Formula, Space group, Case, Method, Remark, Result
Hf₂PtSe₃Te₃, Cm, "2D slab, 1L", LDA, "doubtful: the cells may differ in a second way, such as a distortion that only some of them made, so their differences needn't come from the stated change", CBM depth below vacuum 4.72 eV
Au₃Ag₄(010) surface, Immm, film 10.2 angstroms in thickness, LDA, doubtful: it includes the strain energy of another functional's geometry, γ_surf 1.58 J m⁻²